Simulation summary

When C₂H₅ adsorbed on the Rh(211) surface is calculated with rev-vdW-DF2, the shortest bond from adsorbate C to surface Rh is 2.10 Å, the shortest bond from adsorbate H to surface Rh is 1.90 Å, the longest C-H bond length within the adsorbate is 1.16 Å and the C-C bond length within the adsorbate is 1.52 Å.